Simulation summary

We ran r2SCAN+rVV10 on a 5-atom Pt cluster on monolayer MoSe2 (lowest heaped or upright form) and found that its shortest intracluster Pt–Pt distance is 2.53 angstrom, its nearest-neighbor distance to a surface Se atom is 2.33 angstrom, its q_B(cluster) is -0.28 e, its Hirshfeld-partitioned net spin moment on the supported cluster is 1.8 Bohr magnetons and its cluster–support adhesion energy, E_adh (gas-phase cluster fixed in the adsorbed geometry as reference, positive for binding) is 4.89 eV.